formula  case  method  remark  result
amorphous multicomponent oxide with In, Ga and Zn cations in a mole ratio of 1:3:6  Zn atom (bonded to 4 O; 3.90 Å from the defect) at an O vacancy (charge 0; the missing O was bonded to 1 Ga and 3 Zn; nearest metals Zn at 2.1 Å, Zn at 2.1 Å, Zn at 2.5 Å, Ga at 2.6 Å and Ga at 3.1 Å)  DFT (r2SCAN)  not checked against measurements; a learned potential made the glass; with the core hole its sign may differ  initial-state Zn 1s binding-energy shift (relative to its element's mean in the defect-free film) 0.04 eV; initial-state Zn 1s binding-energy shift (relative to the same atom without the defect) 0.05 eV
amorphous WO3 with 4.1 OH per nm² (a model of tungsten's native oxide) versus amorphous SiO2 with 4.1 OH per nm²  initial uptake of MoCl5 after the inhibitor butylphosphonic acid (100 Pa; a layer with a one-molecule gap in each cell wherever it stays), precursor at 10 Pa  transition-state theory on r2SCAN+rVV10 (no better than guessing on published processes)  this method missed its lab check on sticking probabilities; first steps on ideal surfaces, not a film's selectivity; one patch of a glass that a learned potential made; the limits are for a further step that takes 1 s or no time; the slab has a lower form; this approach missed its lab check on selectivity; uptake on oxidised W is rough  lower limit of log10 of the uptake rate on oxidised W over that on SiO2 (250 °C) -0.2; lower limit of log10 of the uptake rate on oxidised W over that on SiO2 (400 °C) -0.9; lower limit of log10 of the uptake rate on oxidised W over that on SiO2 (550 °C) -1.4; upper limit of log10 of the uptake rate on oxidised W over that on SiO2 (250 °C) 0.9; upper limit of log10 of the uptake rate on oxidised W over that on SiO2 (400 °C) 1.0; upper limit of log10 of the uptake rate on oxidised W over that on SiO2 (550 °C) 1.0